1. Ir6 Ni2 Ru3 (No. 2): r²SCAN average volume of nickel atoms by Bader partitioning 10.2 Å3, average volume of ruthenium atoms by Bader partitioning 12.8 Å3, average volume of iridium atoms by Bader partitioning 14.8 Å3
2. Ba1 Sn1 (No. 141): r²SCAN average volume of barium atoms by Bader partitioning 33.0 Å3, average volume of tin atoms by Bader partitioning 47.5 Å3
3. Sc6PtAs2S3 (C2/m): r²SCAN average volume of scandium atoms by Bader partitioning 10.8 Å3, average volume of platinum atoms by Bader partitioning 30.3 Å3, average volume of arsenic atoms by Bader partitioning 28.7 Å3, average volume of sulfur atoms by Bader partitioning 25.8 Å3
4. Ga2 Rh3 Zr1 (No. 164): r²SCAN average volume of zirconium atoms by Bader partitioning 12.1 Å3, average volume of rhodium atoms by Bader partitioning 17.6 Å3, average volume of gallium atoms by Bader partitioning 12.2 Å3